Calculated properties

## C18H10F4 (P-1)
r2SCAN+rVV10 results
mean Bader effective charge Q_B of C: 0.11 e
mean Bader effective charge Q_B of H: 0.08 e
mean Bader effective charge Q_B of F: -0.70 e

## CaIrGe3 (I4mm)
r2SCAN meta-GGA results
interband imaginary permittivity ε″ at 0.5 eV: 42
interband imaginary permittivity ε″ at 0.75 eV: 36
interband imaginary permittivity ε″ at 1 eV: 35
interband imaginary permittivity ε″ at 1.25 eV: 37
interband imaginary permittivity ε″ at 1.5 eV: 45
interband imaginary permittivity ε″ at 2 eV: 14